Calculated properties

formula, symmetry, system, method, remark, result
"hydroxylated bixbyite Y2O3(111), with 3.1 bridging OH per nm², after adsorbing 1.0 HCl per nm²", -, 1.94 nm² cell, rev-vdW-DF2//r2SCAN+rVV10, "a rebuilt layer, which a real surface needn't reach", "E_vac(modified) − E_vac(unmodified), each relative to the potential deep in the slab 0.28 eV"
hydrogen-terminated Si(001)-2×1 surface, -, "reaction Ga(CH3)3(g) + H* → Ga(CH3)2* + CH4(g) (exchange with a surface group; the two bonds swap partners) at a surface Ge atom next to Ge, cell area 2.36 nm²", HSE06-D3(BJ)//r2SCAN+rVV10 with a CCSD(T) cluster correction, not checked against measurements, E_ads before reaction (negative = bound) -0.51 eV; ΔE_rxn (separated reactants → separated products) -1.19 eV; ΔE_rxn from separated reactants to products still adsorbed on the surface -1.38 eV; desorption energy of the gaseous byproduct 0.19 eV
alpha-quartz silicon(IV) oxide, P3_221, "complex formed by Si-site Ge and Si-site Sn (GeSi–SnSi), total magnetic moment 0 μB for q = 0 and 1 μB for q = -1", HISS + one-dimensional multiphonon theory with HSE06 coupling, "the same atoms are lower as another defect; one vibration describes it poorly; near or past the s-wave limit, so it only shows fast capture; such values missed their lab check badly, and real capture can be far faster", direct MPE electron capture cross section at 300 K (initial charge 0) 3.6e-13 cm²
amorphous In-Ga oxide (In:Ga = 1:5), -, "O atom (bonded to 1 In and 2 Ga at 1.88 to 2.08 Å), defect-free, quenched sample 4", HSE06 on r2SCAN geometries, such values missed their lab check; a learned potential made the glass, C_Q(¹⁷O) 4.30 MHz
Sb solute at the Cu(111)∥bcc-Ta(110) CSL interface, -, "interfacial solute density of one atom per 0.78 nm², 14:10 surface cells in coincidence at 10.2°, tantalum layer strained by 3.1% and -2.7%", r2SCAN, "this method missed its lab check; an idealized interface, with no sites tried inside the Ta; the conductor would break within itself first", "Rice-Wang change in work of separation per solute atom, solute on the Ta fracture surface (negative if embrittling) -1.99 eV; work of separation with solute minus that without, per area (solute on the Ta side of the fracture) -0.41 J/m^2"
H2 adsorbed on Ni/Si-terminated NiSi(111) precovered with 6.9 Cl per nm², -, 1.16 nm² cell, rev-vdW-DF2, this method missed its lab check on clean surfaces, binding energy to the surface (negative if bound) -0.08 eV; coverage-induced change in adsorption energy from the clean surface (positive if weaker) -0.01 eV
Ni3Si (trinickel silicide), Pm-3m, "Mg diffusion by exchange with a vacancy, on the Ni sublattice, in a pair with one Ni vacancy", r2SCAN, -, "Q_Bader(Mg), lowest-energy state 1.59 e; magnetic moment of Mg in the lowest-energy state 0 Bohr magnetons; defect relaxation volume in the ground state 2.9 Å^3; closest Mg-Ni contact in the lowest-energy structure 2.41 angstrom; closest Mg-Si contact in the lowest-energy structure 2.55 angstrom"
"I-covered Rh(111) at a coverage of 4.0 I atoms/nm², starting from the clean surface", -, "reaction HI(g) → I(surface) + 1/2 H2(g), 0.75 nm² supercell", RPBE//r2SCAN+rVV10, r2SCAN+rVV10 missed its lab check; r2SCAN+rVV10's magnetism here may be an artefact, "integral reaction energy at this coverage, averaged from zero coverage -1.50 eV"
the gas-phase ligand exchange W((CH3)3CN)2(N(CH3)2)2 + BH3 → WH((CH3)3CN)2(N(CH3)2) + BH2N(CH3)2, -, -, PBE0-D3(BJ)//ωB97X-D3(BJ), not checked against measurements, reaction enthalpy ΔHr (298 K) -105.0 kJ/mol
amorphous 10:1:1 indium-gallium-zinc oxide, -, "O atom (bonded to 3 In; 3.32 Å from the defect) at an O vacancy holding one H (charge +1; as H on metal; the missing O was bonded to 3 In and 1 Zn; nearest metals In at 2.2 Å, In at 2.3 Å, Zn at 2.7 Å, In at 2.7 Å and Zn at 3.6 Å)", LAK on r2SCAN geometries, such values missed their lab check; a learned potential made the glass, C_Q(¹⁷O) 2.87 MHz
migration of the P atom deeper into W at its (110) surface, -, "P at 1.8 atoms/nm², initial state the most stable surface site, final state the most stable site 2.15–4.3 Å beneath the surface", RPBE on rescaled rev-vdW-DF2 geometries, not checked against measurements; the saddle leads to a state with a displaced host atom, "Ea (overall, without ZPE) 8.33 eV"
Mg in place of Hf at the 180° domain wall on (010) in polar orthorhombic (Pca21) HfO2, -, "with the tetragonal pattern kept and the polar layers in register, charge -2, defect at (0, 0, 0) of the non-polar parent's cell, one defect per 53 Å² of wall", LDA on r2SCAN+rVV10 geometries, "not checked against measurements; uncorrected for its images' field, which can attract the wall", defect–domain-wall binding energy (positive = attractive) 0.062 eV; energy difference between the two domains (absolute value) 0.002 eV
cubic scandium sesquioxide, Ia-3, "complex formed by O-site N and Sc-site Zr (NO–ZrSc), ground-state configuration in each charge state", HSE06, not checked against measurements, "ΔE_form at ε_vol = -1.5% (hydrostatic), q = -2, EF at VBM 169 meV; ΔE_form at ε_vol = +1.5% (hydrostatic), q = -2, EF at VBM -168 meV; E_f(ε) − E_f(0) for charge state q = -2 with EF at the VBM, biaxial strain ε = -2% in the (001) plane, most favorable orientation 124 meV; E_f(ε) − E_f(0) for charge state q = -2 with EF at the VBM, biaxial strain ε = +2% in the (001) plane, most favorable orientation -428 meV; formation energy at -1% strain under [110] uniaxial stress relative to the unstrained crystal, charge state -2, energetically most favourable orientation, Fermi level at the valence band maximum -17 meV; formation energy at +1% strain under [110] uniaxial stress relative to the unstrained crystal, charge state -2, energetically most favourable orientation, Fermi level at the valence band maximum -116 meV"
hydrogen interstitial (H_i) in the vicinity of the Al2O3–4H-SiC(0001) interface, -, "0.4 Å from interface 2 on the amorphous Al2O3 side, C face (000-1) of 4H-SiC, q = +1: 1 C bonds, q = -1: 1 C bonds", TASK, "one site in one model; a metastable level in HSE06; the H stays a proton, with its electrons on the stack's own atoms; the same calculation in HSE06 missed its lab check", thermodynamic transition level ε(+1/0) relative to the 4H-SiC valence band maximum 1.84 eV
wet etching of the Si-N bond in SiF2-NH of the ring cluster SiF2NH(SiH2NH)3 (silicon nitride model) by HF and H3O⁺, -, "3 additional explicit water molecules, 1 M preassociated etchant, associative pathway", ωB97M-V/C-PCM//B3LYP-D4, this method missed its lab check, "Gibbs energy change ΔG for forming the prereaction complex from the separated reactants at 25 °C 13.7 kJ/mol; relative Gibbs free energy of TS1 (Si-F bond forming and 2 H transfers, 25 °C, separated reactants set to zero) 40.7 kJ/mol; ΔG of the first intermediate (adduct) vs. separated reactants at 25 °C -0.3 kJ/mol; ΔG of the second intermediate vs. separated reactants (adduct, 25 °C) -30.1 kJ/mol; ΔG of the product complex vs. separated reactants (25 °C) -92.0 kJ/mol"
Al(C2H5)2Cp adsorbed on Al-terminated D023-ZrAl3(110), -, -, optB88-vdW//rev-vdW-DF2, "the same calculation in rev-vdW-DF2 missed its lab check on binding energies; some starts fell apart, so it may be short-lived", harmonic free energy of adsorption at 10 Pa and 200 °C 0.05 eV; harmonic free energy of adsorption at 10 Pa and 300 °C 0.36 eV; harmonic free energy of adsorption at 10 Pa and 400 °C 0.66 eV
a-Al2O3-coated a-In3GaZn2O8, -, Al atom (bonded to 4 O at 1.72 to 1.87 Å; 2.0 Å from the defect's centre; 0.8 Å into the amorphous Al2O3 from the interface) at an O vacancy (charge +2; 0.6 Å into the amorphous In3GaZn2O8 from the interface) in a stack, r2SCAN ΔSCF on HSE06 geometries, atoms' shifts narrowly missed their lab check; one small model of the interface; includes a wider rearrangement of the stack; atoms move off their sites; the frozen core made Al's shifts 12% off in test molecules, Al 2p CLS vs. mean BE inside defect-free a-Al2O3 1.09 eV
Mo2C, Pbcn, Ga on C's site, r2SCAN, -, QTAIM atomic charge q(Ga) -0.62 e; Ga magnetic moment 0 Bohr magnetons; trace of the relaxation volume tensor 14.0 Å^3; minimum Ga-Mo distance 2.35 angstrom; minimum Ga-C distance 3.03 angstrom
"silicon (111) surface, initially bare with a (2×2) adatom and rest-atom structure, with 19.5 × 10¹⁴ F atoms/cm² adsorbed", -, 1.53 nm² supercell, r2SCAN+rVV10, "a rebuilt layer, which a real surface needn't reach; from a provisional projection", "average back-bond ICOHP to Si before surface modification (bonds that stay intact, surface Si that receives 1 added F) -5.21 eV; final-state average ICOHP of the unbroken back bonds to Si of surface Si atoms having 1 added F neighbours -5.58 eV"
HCOOH adsorbed on bare GaAs(110), -, "coverage 0.74 per nm², intact", r2SCAN+rVV10, -, "Q_Bader(adsorbate), net -0.04 e; VL shift upon adsorption -0.43 eV"
amorphous 1:3:6 indium-gallium-zinc oxide, -, "Zn atom (bonded to 4 O; 3.74 Å from the defect) at interstitial H (charge +1; as a hydroxyl; nearest metals Ga at 2.4 Å, Ga at 2.5 Å, Zn at 2.8 Å, In at 3.4 Å and Zn at 3.5 Å)", HSE06 on r2SCAN geometries, such values missed their lab check; a learned potential made the glass, nuclear quadrupole coupling constant C_Q of ⁶⁷Zn -19.8 MHz
monoclinic ZrO2, P21/c, "Ba on Zr's site, charge -1, spin 1/2, about C1 symmetry, nucleus: O with 3 Zr at 2.06 to 2.14 Å, 2.7 Å from the atom with the most spin", PBEsol on HSE06 geometries, this charge is never the stable one, isotropic hyperfine interaction with the oxygen-17 nucleus -3.88 MHz; anisotropic part b of the ¹⁷O hyperfine interaction (A∥ = a_iso + 2b) -5.05 MHz; eQV_zz/h at the ¹⁷O nucleus -0.43 MHz; spin density integrated over the atom's Voronoi cell 0.032 electrons
a-SiO2-coated a-InGaZnO4, -, "O vacancy with added N (charge -1; 1.3 Å into the amorphous InGaZnO4 from the interface; nearest its centre are N at 0.0 Å, Ga at 1.9 Å and In at 2.1 Å) in a stack", PBEsol on HSE06 geometries, atoms' shifts narrowly missed their lab check; one small model of the interface, "defect-induced initial-state ΔEB(Ga 2p) for one atom at a distance of 1.9 Å from the defect center -0.33 eV; initial-state ΔBE(In 3d) due to the defect (avg. of 2 atoms, 2.1 Å from defect center) -0.27 eV; defect-induced initial-state ΔEB(Zn 2p) for one atom at a distance of 2.2 Å from the defect center -0.59 eV; initial-state ΔBE(O 1s) due to the defect (avg. of 2 atoms, 2.9 Å from defect center) -0.48 eV; initial-state contribution to the defect-induced O 1s binding-energy shift ΔEB of an individual atom 3.0 Å from the defect center (algebraically lower of 2 distinct shifts at that distance) -0.63 eV; defect-induced initial-state O 1s binding-energy shift for one atom 3.0 Å from the defect center (higher-valued of 2 site types at that distance) -0.32 eV"
Ga-Zn-O in the amorphous phase (Ga:Zn at. ratio 2:1), -, "O atom (bonded to 1 Ga and 3 Zn; 2.44 Å from the defect) at an O vacancy holding two H (charge +2; as one H on metal and a hydroxyl; the missing O was bonded to 2 Ga and 1 Zn; nearest metals Ga at 1.7 Å, Zn at 2.0 Å, Ga at 2.5 Å, Zn at 2.9 Å and Ga at 3.1 Å)", LAK on r2SCAN geometries, such values missed their lab check; a learned potential made the glass; includes a lasting rearrangement of the glass, C_Q(¹⁷O) 3.22 MHz
Ti (titanium), P6_3/mmc, "free-standing 2.9 nm thick (10-11) film, 26 atomic planes, both surfaces ending in Ti 0.37 Å above the adjacent plane as cut", r2SCAN, "magnetic here, unlike the bulk, perhaps spuriously; functionals differ widely on its moments", N(EF) 0.704 states/(eV atom)
gas-phase oxidative addition Ir(C2H4)(acac) + CH3CH2I → Ir(C2H4)(C2H5)(acac)I, -, acac: acetylacetonate, PBE0-D3(BJ)//ωB97X-D3(BJ), the same calculation in ωB97M-V missed its lab check on activation energies; backside and radical paths weren't searched, "enthalpy of activation at 298 K (singlet pathway, from separated reactants) -54.4 kJ/mol"
the third transition state in the aqueous cleavage of the Si-N bond of Si(NH2)2-NH in the ring Si(NH2)2NH(SiH2NH)3 (a cluster model of silicon nitride) by H3PO4, -, "3 further explicit waters, etchant at 1 mol/L, associative path; at this point: Si-N breaks", ωB97M-V/SMD//B3LYP-D4, -, WBI(Si–N_leaving) 0.12; IAO atomic charge at the Si centre 1.79 e; IAO atomic charge on the departing N atom -1.00 e
first transition state in the aqueous cleavage of the Nb-N bond of NbO(OH)2-NHNbO(OH)2 (a cluster model of the oxidised surface of a nitride of Nb) by HF with H3O⁺, -, "3 further explicit waters, etchant at 1 mol/L, its parts already together, a path on which the metal first binds the new group; at this point: Nb-F forms and H transfer", B3LYP-D4/C-PCM, -, magnitude of the imaginary vibrational frequency 102 cm-1
F adatom on Ru(0001) already carrying 3.9 CN species/nm², -, supercell area of 1.02 nm², rev-vdW-DF2, this method missed its lab check on clean surfaces, binding energy to the surface (negative if bound) -4.02 eV; coverage-induced change in adsorption energy from the clean surface (positive if weaker) 0.26 eV
Ga dangling bond with three N back-bonds plus an added Cl atom near the interface between SiO2 and GaN(1-100), -, "GaN side of interface 1, d = 0.6 Å", r2SCAN, "one site in one model; the site was built around H, so may be tight; a lower structure may be missing; not checked against measurements", "Eb(Cl) at constant q = +1 (vs. free Cl atom, Eb > 0 means bound) 0.68 eV; Eb(Cl) at constant q = 0 (vs. free Cl atom, Eb > 0 means bound) 3.07 eV; energy released on binding a free Cl atom when EF lies at the top of the GaN valence band 0.90 eV; BE w.r.t. free Cl atom (positive = bound, midgap EF in GaN) 2.08 eV; BE w.r.t. free Cl atom (positive = bound, EF at GaN CB edge) 3.07 eV"
WC bicrystal containing the (40-41) twin boundary, -, -, PBEsol + Landauer transport, the same calculation in r2SCAN missed its lab check on pure metals' clean boundaries; a lower structure may exist, "RA product 8.31 fΩ m²; ⟨R⟩, average electron reflection probability 71.5 %; area-normalized Landauer conductance 0.08609 ×10¹⁵ S/m²"
m-HfO2, -, "substitutional technetium on the hafnium site, charge -2, spin 1/2, about C1 symmetry, nucleus: Hf with 7 O at 2.00 to 2.25 Å, 3.28 Å from the atom with the most spin", PBEsol on HSE06 geometries, hardly checked against measurements for such a metal; the isotropic part lacks core polarization, Hf-177 isotropic HFCC 8.33 MHz; ¹⁷⁷Hf dipolar HFC A_dip (A∥ = A_iso + 2A_dip) 0.38 MHz